Computed values

compound	system	theory	remark	piezoelectric coefficient e33 [C/m²]
wurtzite GaN with Sr on 25% of the cation sites and Si on 25% of the cation sites	stress-free, one quasi-random Ga24Sr12Si12N48 cell, single domain	LDA	not checked against measurements; functionals disagree widely	0.65
polar o-Hf0.5Zr0.5O2 co-doped on the cation sublattice with Y (9.38%) and V (9.38%)	fully relaxed, one Hf13Zr13Y3V3O64 special quasirandom structure (SQS), single-domain, x_1 along the long axis and x_3 along P, with P referenced to fluorite	r²SCAN	not checked against measurements; the polar phase is strongly distorted; functionals disagree widely	-1.36